{"compound": "decomposition of SiH₄* to SiH₃* + H* over silicon-terminated tetragonal MoSi₂(112) with preadsorbed bromine (6.5 atoms/nm²)", "system": "1.24 nm² cell", "method": "harmonic transition-state theory on RPBE//rev-vdW-DF2", "remark": "the surface itself rearranges; the layer has a lower arrangement that the search missed; the layer rearranges into a higher form than its reference, and a lower one may exist; the reactant is unbound in this method, so this means little", "log10 of the forward rate constant in s⁻¹ (200 °C)": 0.2, "log10 of the forward rate constant in s⁻¹ (300 °C)": 2.1, "log10 of the forward rate constant in s⁻¹ (400 °C)": 3.4}
{"compound": "the reaction CH2NH* → CHNH* + H* on Al-terminated NiAl(100)", "method": "harmonic transition-state theory on rev-vdW-DF2", "remark": "this method missed its lab check on barriers", "log10 of the forward rate constant in s⁻¹ (200 °C)": 6.4, "log10 of the forward rate constant in s⁻¹ (300 °C)": 7.6, "log10 of the forward rate constant in s⁻¹ (400 °C)": 8.5, "log10 of the backward rate constant in s⁻¹ (300 °C, per site at unit coverages)": 4.2, "log10 of the reaction probability per collision from the gas (300 °C)": 0.0}
{"compound": "H₂* + Cl* → HCl* + H* on Mo₅Si₃ (110), Si-terminated surface", "method": "harmonic transition-state theory on r2SCAN+rVV10//rev-vdW-DF2", "remark": "the same calculation in rev-vdW-DF2 missed its lab check on barriers", "log10 of the forward rate constant in s⁻¹ (200 °C, per site at unit coverages)": -4.0, "log10 of the forward rate constant in s⁻¹ (300 °C, per site at unit coverages)": -1.7, "log10 of the forward rate constant in s⁻¹ (400 °C, per site at unit coverages)": 0.0, "log10 of the backward rate constant in s⁻¹ (300 °C, per site at unit coverages)": 7.8}
{"compound": "scission of surface-bound Zn(C₂H₅)Cl into surface-bound ZnCl and C₂H₅ on Ir(111)", "method": "harmonic transition-state theory on rev-vdW-DF2", "remark": "this method missed its lab check on barriers; a bond is so stretched that an adsorbate may be little more than its pieces", "log10 of the forward rate constant in s⁻¹ (200 °C)": 8.2, "log10 of the forward rate constant in s⁻¹ (300 °C)": 8.7, "log10 of the forward rate constant in s⁻¹ (400 °C)": 9.1}